Simulation summary

compound, space group, functional, remark, result
Cs2PtCl3F, Amm2, r²SCAN+rVV10, -, calculated least direct gap 2.41 eV; calculated band gap with spin-orbit coupling 2.13 eV
Au3InLa4, Pmm2, r2SCAN, -, field gradient Vzz (In) -5.60 ×10²¹ V/m²; field gradient's asymmetry (In) 0.79; quadrupole coupling size (In) 104 MHz; highest NQR line (In) 16.5 MHz
NpO6SrV, P312, r2SCAN, -, energy of formation -3.02 eV per atom
Ba2FLa3O12Si3, P63/m, r2SCAN, -, quadrupole coupling size (La) 45.4 MHz; highest NQR line (La) 9.33 MHz; field gradient Vzz (Si) 0.91 ×10²¹ V/m²; field gradient's asymmetry (Si) 0.91; field gradient Vzz (F) -1.49 ×10²¹ V/m²; field gradient's asymmetry (F) 0.00
AuSc, Cmcm, r2SCAN, -, wavelength (dip in reflectance) 410 nm; reflectance (dip in reflectance) 37 %
SSeZn2, R3m, GW (G0W0 from r²SCAN), -, calculated band gap 2.99 eV
C28H22Cl2CuN6O2S2, P-1, r²SCAN+rVV10, -, site moments (Cu) 0.60 μB; site moments (Cl) 0.10 μB
TaTc, Pm-3m, r2SCAN, -, nearest neighbours (Ta–Tc) 2.75 Å
CePaAsN2, I4mm, r2SCAN, -, electron mass (in the ab plane) 15 m_e; electron mass (along c) 20 m_e
Bi2CuFeO6, R3, r²SCAN+U, -, electron mass (in the ab plane) 0.81 m_e; electron mass (along c) 1.1 m_e
AgLuPb, P-62m, r2SCAN, -, field gradient Vzz (Lu) -7.12 ×10²¹ V/m²; field gradient's asymmetry (Lu) 0.99; quadrupole coupling size (Lu) 601 MHz; highest NQR line (Lu) 115 MHz; field gradient Vzz (Ag) -0.69 ×10²¹ V/m²; field gradient's asymmetry (Ag) 0.49
C14H16N6NiO4S2, P-1, r²SCAN+rVV10, -, mean Bader basin volume (Ni) 8.7 Å³; mean Bader basin volume (C) 9.7 Å³; mean Bader basin volume (O) 17.0 Å³; mean Bader basin volume (N) 15.4 Å³; mean Bader basin volume (H) 4.3 Å³; mean Bader basin volume (S) 30.3 Å³
Zn3Zr5, P4/mmm, r2SCAN, "metallic, and in good metals electrons carry most of the heat", bulk over shear modulus 2.44; longitudinal sound speed 4.90 km/s; transverse sound speed 2.53 km/s; mean sound speed 2.83 km/s; Debye temperature 311 K; minimum lattice thermal conductivity 0.75 W/(m K)
Y2CoSi3, P6/mmm, r2SCAN, -, mean interband ε2 from 800 to 2500 nm 26
Hf3Ru3GeSi2, P-62m, r2SCAN, -, states at the Fermi level 0.38 per eV per atom
CoCsI4Na, P21/m, r²SCAN+U+rVV10, -, net moment 0.00 μB per atom
CoRhIr, Imm2, r2SCAN, -, mean interband ε2 from 800 to 2500 nm 82
La3Zn3Si, Imm2, r2SCAN, -, energy of formation -0.46 eV per atom
B3NiRh3, R-3, r2SCAN, -, resistivity times mean free path along worst axis 20.2 ×10⁻¹⁶ Ω m²
Au2GaSr2, C2/c, r2SCAN, -, field gradient Vzz (Sr) 4.31 ×10²¹ V/m²; field gradient's asymmetry (Sr) 0.85; quadrupole coupling size (Sr) 31.8 MHz; highest NQR line (Sr) 4.98 MHz; field gradient Vzz (Ga) -1.02 ×10²¹ V/m²; field gradient's asymmetry (Ga) 0.82
K4MoO12U3, I4/mmm, r²SCAN+U, -, energy of formation -2.85 eV per atom
Ca6As2PS, P21/c, r²SCAN+rVV10, -, calculated band gap 0.00 eV
BaIr2Sr3, C2/m, r²SCAN+rVV10, -, energy of formation -0.19 eV per atom
I6Pb5S2, C2/m, r²SCAN+rVV10, -, mean electron mass 0.48 electron masses
FrO8P3, P-3, r²SCAN shifted to the HSE06 gap, -, refractive index at 589 nm (across c) 1.63; refractive index at 589 nm (along c) 1.65
Al4Ga2Zn, R-3m, r2SCAN, -, states at the Fermi level per eV per atom of its element (Zn 3d) 0.013; states at the Fermi level per eV per atom of its element (Ga 4s) 0.12; states at the Fermi level per eV per atom of its element (Ga 4p) 0.24; states at the Fermi level per eV per atom of its element (Al 3p) 0.23
Y12Si5S28, P1, r²SCAN shifted to the HSE06 gap, -, refractive index at 589 nm (at 27° from c) 2.65; refractive index at 589 nm (nearly perpendicular to the bc plane) 2.65; refractive index at 589 nm (at 56° from b) 2.66
GdRuRhGe2, I-4m2, r2SCAN, -, volume 17.7 Å³ per atom
GeMnZr, P4/nmm, r2SCAN, -, interband ε2 (3 eV) 14; interband ε2 (5 eV) 8.3
ThAgAsO, P4/nmm, r2SCAN, -, energy above hull 0.0 meV/atom; cohesive energy 5.68 eV/atom; density 9.75 g/cm³; formation energy with spin-orbit coupling -2.046 eV/atom
KNaPu2Br8, P2/m, r²SCAN+U, -, energy of formation -1.93 eV per atom
CaGaPdSr, Amm2, r2SCAN, -, colour CIELAB (L*) 81; colour CIELAB (a*) -6; colour CIELAB (b*) 2; colour CIELAB (C*) 7